DFT results

1. SrCa2Al6C6 [P-3m1], (0001) surface: the study of adsorption in HSE06+D4 (starting from r2SCAN's structures) adsorption energy of H by HSE06+D4 -1.17 eV
2. KMnS$_2$(010) surface [P$\bar{1}$], slab: large: the study of adsorption in HSE06+D4 (starting from r2SCAN's structures) adsorption energy of H by HSE06+D4 0.07 eV
3. HfGeSi [Cmcm], (010) surface: the study of adsorption in HSE06+D4 (starting from r2SCAN's structures) adsorption energy of H by HSE06+D4 -0.06 eV, adsorption energy of OH by HSE06+D4 -0.21 eV, adsorption energy of H less that of OH by HSE06+D4 0.15 eV
4. AgCuSn$_5$Te$_7$(12$\bar{1}$) surface [P1]: the study of adsorption in HSE06+D4 (starting from r2SCAN's structures) adsorption energy of H by HSE06+D4 0.04 eV
5. Ge$_2$Ta(001) surface [I4/mmm]: the study of adsorption in HSE06+D4 (starting from r2SCAN's structures) adsorption energy of H by HSE06+D4 -0.30 eV, adsorption energy of Cl by HSE06+D4 -1.08 eV, adsorption energy of H less that of Cl by HSE06+D4 0.78 eV
6. Pb$_2$Ru$_2$Zr$_3$(001) surface [I4/mmm]: the study of adsorption in HSE06+D4 (starting from r2SCAN's structures) adsorption energy of H by HSE06+D4 0.32 eV
7. Pt$_2$Zr(013) surface [Pnma]: the study of adsorption in HSE06+D4 (starting from r2SCAN's structures) adsorption energy of H by HSE06+D4 -0.67 eV, adsorption energy of OH by HSE06+D4 -1.69 eV, adsorption energy of H less that of OH by HSE06+D4 1.02 eV
8. CaPd$_2$Zn$_4$(100) surface [P4$_2$/mnm]: the study of adsorption in HSE06+D4 (starting from r2SCAN's structures) adsorption energy of H by HSE06+D4 -0.31 eV, adsorption energy of CO by HSE06+D4 -0.95 eV, adsorption energy of H less that of CO by HSE06+D4 0.65 eV
9. F$_{16}$NbV$_7$(010) surface [Immm], slab: large: the study of adsorption in HSE06+D4 (starting from r2SCAN's structures) adsorption energy of H by HSE06+D4 -0.58 eV
10. AgCaInTl(001) surface [Pnma]: the study of adsorption in HSE06+D4 (starting from r2SCAN's structures) adsorption energy of H by HSE06+D4 0.02 eV, adsorption energy of CO by HSE06+D4 -0.70 eV, adsorption energy of H less that of CO by HSE06+D4 0.72 eV
11. C$_8$ScZr$_7$(100) surface [Fm$\bar{3}$m]: the study of adsorption in HSE06+D4 (starting from r2SCAN's structures) (remark: on one of two sides that nearly tie) adsorption energy of H by HSE06+D4 -1.40 eV
12. Sc3RhS6 [C2/c], (001) surface, slab: large: the study of adsorption in HSE06+D4 (starting from r2SCAN+D4's structures) adsorption energy of H by HSE06+D4 -0.06 eV
13. zinc-blende BP(110) surface: the study of adsorption in HSE06+D4 (starting from r2SCAN's structures) adsorption energy of H by HSE06+D4 -0.37 eV
14. Rb$_2$Se$_3$V(111) surface [Fmmm]: the study of adsorption in HSE06+D4 (starting from r2SCAN+rVV10's structures) adsorption energy of H by HSE06+D4 0.00 eV
15. C$_2$NbTi(10$\bar{1}$4) surface [R$\bar{3}$m]: the study of adsorption in HSE06+D4 (starting from r2SCAN's structures) adsorption energy of H by HSE06+D4 -0.08 eV
16. As$_6$BeSi$_3$Zn$_2$(100) surface [Fdd2], slab: large: the study of adsorption in HSE06+D4 (starting from r2SCAN's structures) adsorption energy of H by HSE06+D4 -0.22 eV